| compound | space group | functional | valence-band separation Ev1 − Ev2 [eV] |
|---|---|---|---|
| SrMgBiI | R-3m | r2SCAN+rVV10 | 0.00 |
| AlBaCl5 | C2/c, monoclinic | r2SCAN+rVV10 | 0.00 |
| C11H9FN2O5 | P-1 | r2SCAN+rVV10 | 0.04 |
| Ag3O4V | P-43n, cubic | DFT-r2SCAN | 0.40 |
| Mg4N12P6Te | I-43m, cubic | DFT-r2SCAN | 0.00 |
| Ca6Si6O17(OH)2 | P-1 | DFT-r2SCAN | 0.14 |
| Cs2GeO12Te3 | R-3m, rhombohedral | DFT-r2SCAN | 0.06 |
| CsCd5Cl11 | C2/m | r2SCAN+rVV10 | 0.22 |
| Dy5Ho3N8 | R-3m, rhombohedral | DFT-r2SCAN | 0.00 |
| GaS3Sb | P2_1/c, monoclinic | r2SCAN+rVV10 | 0.03 |
| ZrCl4 | Pca21 | r2SCAN+rVV10 | 0.00 |
| AcC2LiN4 | P2_1/m, monoclinic | DFT-r2SCAN | 0.13 |
| CuScSnS4 | Imma | DFT-r2SCAN | 0.00 |
| C14H10N2O | P-1 | r2SCAN+rVV10 | 0.06 |
| S4SnZn2 | P-42m, tetragonal | DFT-r2SCAN | 0.05 |
| NaAgSe | P4/nmm | DFT-r2SCAN | 0.00 |
| S3SbY | P2_1/m, monoclinic | r2SCAN+rVV10 | 0.40 |
| BiCs2Li | Cmcm, orthorhombic | r2SCAN+rVV10 | 0.00 |
| Cu3SeTe3V | R3m, rhombohedral | DFT-r2SCAN | 0.13 |
| C8H16LiNO | P-1, triclinic | r2SCAN+rVV10 | 0.44 |
| Br3SrTl | P2_1/m, monoclinic | r2SCAN+rVV10 | 0.03 |
| C10H8BrN | P2_1/c, monoclinic | r2SCAN+rVV10 | 0.00 |
| CaHNa2Sb | P4/mmm, tetragonal | DFT-r2SCAN | 0.00 |
| AcF2I | P-3m1, trigonal | r2SCAN+rVV10 | 0.00 |